Within HSE, Zr3InB (Pm-3m) (remark: without LO-TO splitting) is found to have an ω<sub>max</sub>(Γ) of 615 cm^-1.